First-principles data

With DFT-PBE, we obtain for a neutral vacant Bi site (Va_Bi) in BiRuY in F-43m, No. 216 (pure-element reservoirs, 24-atom supercell) a ΔEf of 2.87 eV. Calculations on the (11-20) surface of SnSi5 in P3m1, No. 156 (film thickness: 6.0 Å, termination: H) with DFT-HSE06 yield a VBM depth below vacuum of 5.26 eV.